DFT results

crystal, space group, system, theory, result, experiment
LiH6AsO6, P31c, -, r²SCAN+rVV10, density 3.06 g/cm³; energy above competing phases 6 meV/atom; cohesive energy 3.87 eV/atom, -
Ca5Ni2Pb, I4/mcm, no spin, r²SCAN, density 3.97 g/cm³; cohesive energy 3.10 eV/atom; states at Fermi level 0.54 per eV per atom, -
MgZrN2, Fd-3m, -, GGA-PBE, density 5.12 g/cm³; energy above competing phases 12 meV/atom; cohesive energy 5.91 eV/atom, -
IrTeI, P63mc, -, r²SCAN+rVV10, density 8.84 g/cm³; energy above competing phases 56 meV/atom; cohesive energy 4.05 eV/atom, -
Cu3Al2, P-3m1, -, r²SCAN, density 5.82 g/cm³; energy above competing phases 79 meV/atom; cohesive energy 3.93 eV/atom; states at Fermi level 0.25 per eV per atom, Cu3Al2 (δ): density 6.25 g/cm³
Cs2SnOSe2, C2/m, -, r²SCAN+rVV10, density 4.37 g/cm³; cohesive energy 3.55 eV/atom, -
BaSc2OF6, Amm2, -, r²SCAN, density 4.25 g/cm³; cohesive energy 5.99 eV/atom, -
Dy2O3, R-3c, -, r²SCAN, density 8.54 g/cm³, Dy2O3 (Ia-3): density 8.16 g/cm³
beta-SO3, P2_1/c, -, r²SCAN, density 2.39 g/cm³; energy above competing phases -186 meV/atom; cohesive energy 3.99 eV/atom, "density 2.42 g/cm³ (asbestos-like form); SO3 (phase not stated): cohesive energy 1480.8 kJ/mol, or 3.8369 eV per atom (298 K)"
NiPdSi, Pnma, non-spin-polarized, r²SCAN, density 8.59 g/cm³; cohesive energy 5.10 eV/atom; states at Fermi level 0.19 per eV per atom, -
NiCo2VS4, P-42m, -, r²SCAN, density 4.01 g/cm³; energy above competing phases 53 meV/atom; cohesive energy 4.50 eV/atom; states at Fermi level 0.25 per eV per atom, -
Sm3GaO6, Cmc2_1, -, HSE, density 7.20 g/cm³; energy above competing phases -13 meV/atom, -
Zr2NCl2, P-3m1, -, r²SCAN+rVV10, density 4.97 g/cm³; cohesive energy 5.91 eV/atom; states at Fermi level 0.21 per eV per atom, -
B2 RhAl, -, -, GGA-PBE, density 7.98 g/cm³; energy above competing phases -340 meV/atom; cohesive energy 5.66 eV/atom; states at Fermi level 0.25 per eV per atom, density 8.1 g/cm³ (X-ray)
SeO2, Cccm, -, r²SCAN+rVV10, density 3.54 g/cm³; energy above competing phases 46 meV/atom; cohesive energy 3.51 eV/atom, "SeO2 (downeyite, P42/mbc): density 4.161 g/cm³ (X-ray)"
FeCoTlAs2, P4/nmm, -, r²SCAN, density 7.71 g/cm³; cohesive energy 3.51 eV/atom; states at Fermi level 0.309 per eV per atom, -
A15 W, -, -, GGA-PBE, density 18.63 g/cm³; energy above competing phases 90 meV/atom; cohesive energy 8.31 eV/atom; states at Fermi level 0.34 per eV per atom, "density 19 g/cm³ (β-W (A15), X-ray density from lattice constant); W (Im-3m): cohesive energy 203 kcal/mol, or 8.8 eV per atom (298 K)"
FeBeSi, Fdd2, -, r²SCAN, density 5.38 g/cm³; energy above competing phases -12 meV/atom; cohesive energy 4.65 eV/atom, FeBeSi (Γ): density 5.13 g/cm³
GdTiSi, P4/nmm, -, r²SCAN+rVV10, density 6.20 g/cm³; energy above competing phases -32 meV/atom; cohesive energy 5.41 eV/atom; states at Fermi level 0.40 per eV per atom, -
Cs2Pt(CN)6, Fm-3m, -, r²SCAN+rVV10, density 3.13 g/cm³; energy above competing phases 316 meV/atom; cohesive energy 5.42 eV/atom, -
Li3CdNb2O4, R-3m, -, r²SCAN, density 5.59 g/cm³; cohesive energy 5.09 eV/atom; states at Fermi level 0.115 per eV per atom, -
CdRuBr6, C2, -, r²SCAN+rVV10, density 4.99 g/cm³; cohesive energy 2.71 eV/atom, -
Rb4NaTlO4, P2_12_12, -, r²SCAN, density 4.87 g/cm³; cohesive energy 2.98 eV/atom, -
ThSnTe, I4/mmm, -, GGA-PBE, density 8.87 g/cm³; cohesive energy 4.93 eV/atom; states at Fermi level 0.25 per eV per atom, -